DFT results

compound; symmetry; case; theory; remark; isotropic ⁹¹Zr hyperfine coupling a [MHz]
m-ZrO2; -; Sc_Zr-V_O pair, charge +2, spin 1/2, on the O site with 3 Zr at a mean 2.09 Å, about C1 symmetry, nucleus: Zr with 7 O at 2.03 to 2.27 Å, 2.22 Å from the atom with the most spin; DD-PBE0 on HSE06 geometries; "the isotropic part is numerically unsure by about 3 MHz; the isotropic part lacks core polarization"; 5.80
ZrHfO4; No. 7; F_O-Ti_Hf pair, polar orthorhombic phase, Hf and Zr in alternate (001) planes, charge +2, spin 1/2, on the O site with 1 Hf and 2 Zr at a mean 2.11 Å, about C1 symmetry, nucleus: Zr with 7 O at 2.02 to 2.36 Å, 2.36 Å from the atom with the most spin; hybrid DFT (HSE06); "hardly checked against measurements for such a metal; the isotropic part is numerically unsure by about 3 MHz; the isotropic part lacks core polarization"; 3.24